a rearranged form of amorphous Al2O3 with F, after adsorbing 1.8 HF per nm² (1.11 nm² cell) was studied in r2SCAN+rVV10 (remark: a rebuilt layer, which a real surface needn't reach; from a provisional projection; one patch of a glass that a learned potential made), where its average per-bond F–Al ICOHP of introduced fluorine (coordinated by 2 Al, at least one exceeding its height by more than 0.6 Å) equals -4.86 eV and its avg. F-Al ICOBI bond order (added F bonded to 2 Al, ≥1 of them over 0.6 Å above it) equals 0.36.
Within HSE06 on r2SCAN geometries, an In atom (bonded to 6 O; to 5 O without the defect; 3.06 Å from the defect) at interstitial H (charge -1; as a hydroxyl; nearest metals Ga at 2.3 Å, Ga at 2.5 Å, In at 2.7 Å, Ga at 2.9 Å and In at 3.1 Å) in a-InGaO (In:Ga = 1:2) (remark: such values missed their lab check, which had only other elements; a learned potential made the glass; metals trap two of the electrons, and in HSE06 such forms are almost never as stable as charge +1; the sign means little, as η is near 1) is found to have an indium-115 quadrupolar coupling C_Q of 235 MHz.
Within r2SCAN+rVV10, an inhibitor layer of butylphosphonic acid (bound by BuPO3H2 + OH* → PC4H10O3* + H2O) on a-Ta2O5 (4.7 OH/nm²) (1.27 nm² cell) (remark: this method missed its lab check on layers' densities and losses; one patch of a glass that a learned potential made; sensitive to the site; the slab has a lower form) is found to have a saturation coverage, until sites run out or further molecules gain over 1.2 eV less than the first of 4.7 molecules per nm².
Within DFT (r2SCAN), wurtzite GaN with Zn on 16.7% of the cation sites and Sn on 16.7% of the cation sites (stress-free, one quasi-random Ga32Zn8Sn8N48 cell) (remark: not checked against measurements) is found to have a piezoelectrically stiffened longitudinal sound velocity along the c axis of 7.42 km s⁻¹.
AlClF2 adsorbed on the Al/Co-terminated CoAl(110) surface was studied in rev-vdW-DF2, where its change in zero-point vibrational energy (ZPVE) upon adsorption equals 0.01 eV, its adsorbate net charge from Bader charge analysis equals -0.25 e, its adsorption-induced work function change at a coverage of one adsorbate per 0.91 nm² equals 0.79 eV and its highest-frequency harmonic mode of the adsorbate equals 812 cm⁻¹.
Within a collision-limit estimate on PBE0-D3(BJ), the gas-phase reaction TaMe → Ta + Me (remark: not checked against measurements; spin-orbit coupling is treated only roughly) is found to have a common logarithm of an upper bound on the high-pressure-limit rate constant in s⁻¹ at 200 °C of -8.4, a common logarithm of an upper bound on the high-pressure-limit rate constant in s⁻¹ at 300 °C of -4.3 and a common logarithm of an upper bound on the high-pressure-limit rate constant in s⁻¹ at 400 °C of -1.4.
Within PBEsol + a wind-force scattering model, the jump of one matrix rhodium atom into an adjacent vacant rhodium site in Rh2Si (Pnma, #62) (2.77 Å jump with fractional vector 0.32, -0.5, 0.13, from the 4c Rh site whose nearest neighbor is Si at 2.47 Å to the 4c Rh site whose nearest neighbor is Si at 2.39 Å) (remark: the same calculation in r2SCAN missed its lab check; its sign is often wrong in transition metals) is found to have an electron-wind parameter K = ρZ_wind for I ∥ jump vector, counted negative when the wind drives the atom along the electron flow of -246 μΩ·cm.
SiH(CH3)3 + SiHCl → CH3Si(CH3)2SiH2Cl (insertion, gas phase) was studied in transition-state theory with Eckart tunneling on CCSD(T)//ωB97X-D3(BJ) (remark: the same calculation in ωB97M-V missed its lab check on rates; overstated, as the saddle lies below the reactants; may be far slower at low pressure), where its log10(k∞/cm³ molecule⁻¹ s⁻¹) at 100 °C equals -13.5, its log10(k∞/cm³ molecule⁻¹ s⁻¹) at 200 °C equals -13.7, its log10(k∞/cm³ molecule⁻¹ s⁻¹) at 300 °C equals -13.7 and its log10(k∞/cm³ molecule⁻¹ s⁻¹) at 400 °C equals -13.8.
Ge (Fd-3m) with Al on 1.85% of the Ge sites (8.1×10²⁰ cm⁻³) (periodic array of neutral dopants, at the undoped r2SCAN lattice, no spin-orbit coupling, conduction band edge taken at L) was studied in TASK on r2SCAN geometries (remark: the same calculation in HSE06 missed its lab check; the band edge that is followed isn't the host's outermost in this method), where its computed Eg(charged) − Eg(neutral) for the undoped host with as many holes in jellium equals 0.010 eV.
Within r2SCAN+rVV10//rev-vdW-DF2, the CH3CHO* + O* → CH2CHO* + OH* step on the (0001) surface of Ru (remark: not checked against measurements) is found to have a reaction energy relative to isolated adsorbed species, without coadsorbate interactions of 0.18 eV.
Within r2SCAN-D4//ωB97X-D3(BJ), the gas-phase DEA reaction GaHI2 + e⁻ → GaI2⁻ + H (remark: not checked against measurements) is found to have a thermochemical threshold Eth(0 K) of -0.10 eV.
Within r2SCAN+rVV10, the band of the rock of GeH3 bonded to Si (mixed with the motion of the slab's own bonds; 4 modes per cell) at the reacting site after the step Ge2H6(g) → GeH3* + GeH3* (at the two atoms of one dimer (bare Si and bare Si)) on Si(001)-(2×1) surface terminated with hydrogen except at the reaction site (2.4 nm² cell) (remark: not checked against measurements; this method's intensities are noisy on Si and Ge, and weak ones by twofold or more; the product may have lower forms) is found to have an infrared intensity I⊥ (per cell, field perpendicular to the surface plane) of 1.4 km/mol.
Within PBE0-D3(BJ)//ωB97X-D3(BJ), the gas-phase ion-pair formation e⁻ + In(CH2Ph)Cl2 → In(CH2Ph)Cl⁺ + Cl⁻ + e⁻ (remark: not checked against measurements) is found to have a thermochemical threshold Eth(0 K) of 6.97 eV.
Within ωB97X-D3(BJ), gaseous Mo(C2H4)⁻ (quartet, anion of: (ethylene)molybdenum) (remark: a ground state's spin is unsure) is found to have a zero-point energy of 1.383 eV, a lowest harmonic frequency of 487 cm⁻¹ and a maximum harmonic wavenumber ν̃_max of 3132 cm⁻¹.
Within LAK on r2SCAN geometries, a Zn atom (bonded to 4 O and 1 H; to 5 O without the defect; 1.86 Å from the defect) at an O vacancy holding one H (charge +1; as H on metal; the missing O was bonded to 1 In, 1 Ga and 1 Zn; nearest metals Ga at 1.7 Å, Zn at 1.9 Å, In at 2.9 Å, Zn at 3.5 Å and Ga at 3.5 Å) in a-InGaZnO (In:Ga:Zn = 1:2:1) (remark: such values missed their lab check; a learned potential made the glass; includes a lasting rearrangement of the glass) is found to have a ⁶⁷Zn quadrupolar coupling constant C_Q of 13.3 MHz.
Within ωB97M-V/SMD//B3LYP-D4, Si–C bond cleavage in the SiC or SiCO cluster model Si(OH)3-CH2SiH3 by F⁻ in aqueous solution (2 further explicit waters, etchant at 1 mol/L, associative path) (remark: this method missed its lab check) is found to have a Gibbs free energy of the reactant complex relative to the separated reactants at 25 °C of 0.1 kJ/mol, a first transition-state free energy referenced to the reactants at infinite separation (silicon–fluorine bond formation, 25 °C) of 35.1 kJ/mol, a ΔG(INT) vs. separated reactants (adduct, 25 °C) of 26.3 kJ/mol, a Gibbs energy at 25 °C of the second transition state, where the Si–C bond is cleaved and hydrogen is transferred, referenced to infinitely separated reactants of 117.2 kJ/mol and a G_rel of the product complex (25 °C, reference: infinitely separated reactants) of -60.0 kJ/mol.